First-principles data

Formula; Symmetry; System; Functional; Result; observed
tetragonal YPd5Al2; #139; under an applied pressure of 20 GPa; BEEF-vdW; V/N 14.5 Å³ per atom; -
rhombohedral antimony selenide; #166; -; HSE06; theoretical minimum direct band gap 0.307 eV; Sb2Se3 (phase not stated): smallest direct gap 1.17 eV (polycrystal, stoichiometric)